{"compound": "Li₂NbBiO₆", "space_group": "R3", "system": "ordered, space group R3, 60% unlike pairs", "method": "PBEsol", "energy relative to the R3 ordering with 70% unlike pairs [meV atom⁻¹]": 16.57}